[PBE+D3(BJ)] tantalum tungsten molybdenum selenide TaWMo2Se8 (Pmm2, No. 25), -1.2% biaxial strain in the (010) plane (remark: doubtful): density of states within about 0.4 eV of the Fermi level = 0.284 states/eV per atom
[LAK] tantalum aluminum nitride TaAlN2 (P-6, No. 174): density of states within about 0.4 eV of the Fermi level = 0.156 states/eV per atom
[PBE+D3(BJ)] zirconium platinum selenide ZrPt3Se8 (C2/m, No. 12): density of states within about 0.4 eV of the Fermi level = 0.255 states/eV per atom
[PBE+D3(BJ)] ordered Hf0.2Ti0.8Se2 (P-3m1, No. 164): density of states within about 0.4 eV of the Fermi level = 0.297 states/eV per atom
[LAK] intermetallic MnFeNi2 (Pmmm, No. 47): density of states within about 0.4 eV of the Fermi level = 0.491 states/eV per atom, largest spin moment on one atom = 3.571 μB
[LDA (VWN)] Co3NiSi8 (I4/mmm): density of states within about 0.4 eV of the Fermi level = 0.263 states/eV per atom
[DFT-LDA] Y2Bi2PCl (P3m1): density of states within about 0.4 eV of the Fermi level = 0.660 states/eV per atom
[DFT-LDA] HfTiSe3Te (P21/m, No. 11): density of states within about 0.4 eV of the Fermi level = 0.355 states/eV per atom
[vdW-DF2] iron arsenide FeAs (P63/mmc, No. 194): density of states within about 0.4 eV of the Fermi level = 1.114 states/eV per atom, spin polarisation near the Fermi level = -55.68 %, largest spin moment on one atom = 2.520 μB; vs measured: FeAs (MnP type, Pnma): ordered moment 0.51 μB (for Fe, double helix)
[GGA-PBEsol] HfTaFe4 (P63mc), +1.5% biaxial strain in the (0001) plane: density of states within about 0.4 eV of the Fermi level = 1.057 states/eV per atom, spin polarisation near the Fermi level = -8.04 %, largest spin moment on one atom = 1.817 μB
[GGA-PBEsol] intermetallic CaCo2Zn9 (P6/mmm, No. 191), -2.4% biaxial strain in the (0001) plane (remark: doubtful: the average over energy may be far from the value at the Fermi level itself, and can even change the other way): density of states within about 0.4 eV of the Fermi level = 0.529 states/eV per atom
[GGA-PBEsol] Si2CGe (Pm), -2.25% biaxial strain in the (001) plane, other dimensions held: density of states within about 0.4 eV of the Fermi level = 0.143 states/eV per atom, mean in-plane stress, positive in tension = -7.534 GPa
[GGA-PBE] PdRh2O4 (Fd-3m), on the lattice of CuRh2O4 (remark: doubtful): density of states within about 0.4 eV of the Fermi level = 0.819 states/eV per atom
[MS2] lithium palladium gallium fluoride LiPdGaF6 (P-31c, No. 163): density of states within about 0.4 eV of the Fermi level = 0.560 states/eV per atom
[revTPSS] tungsten molybdenum iridium oxide W2MoIrO8 (Cmm2, No. 35): density of states within about 0.4 eV of the Fermi level = 0.518 states/eV per atom
[DFT-LDA] FeGa2Te4 (P-42m), +2% biaxial strain in the (001) plane: density of states within about 0.4 eV of the Fermi level = 0.471 states/eV per atom, largest spin moment on one atom = 2.940 μB
[GGA-PBE] titanium niobium germanide Ti5Nb5Ge6 (Amm2, No. 38), +3.6% uniaxial strain along [100], other dimensions held: density of states within about 0.4 eV of the Fermi level = 0.750 states/eV per atom
[GGA-PBEsol] spinel FeIn2S4, no spin: density of states within about 0.4 eV of the Fermi level = 0.895 states/eV per atom, energy relative to the ferromagnetic start = 787.9 meV per Fe atom
[GGA-PBEsol] Co2NiPtGe2Si2 (P4mm, No. 99) (remark: doubtful): density of states within about 0.4 eV of the Fermi level = 0.511 states/eV per atom, spin polarisation near the Fermi level = -5.51 %
[PBE+rVV10L] HfOs2 (P63/mmc): density of states within about 0.4 eV of the Fermi level = 0.874 states/eV per atom
[LAK] Ti2TaC2Si (P63mc, No. 186): density of states within about 0.4 eV of the Fermi level = 0.275 states/eV per atom
[r²SCAN] Mg4Ir10CoNiB4 (P4/m), -3.6% biaxial strain in the (001) plane: density of states within about 0.4 eV of the Fermi level = 0.431 states/eV per atom, spin polarisation near the Fermi level = -11.14 %, largest spin moment on one atom = 2.222 μB
[r²SCAN] zirconium tin telluride ZrSn3Te8 (R-3m, No. 166): density of states within about 0.4 eV of the Fermi level = 0.531 states/eV per atom
[GGA-PBE] TaSiC2 (P63mc, No. 186): density of states within about 0.4 eV of the Fermi level = 0.357 states/eV per atom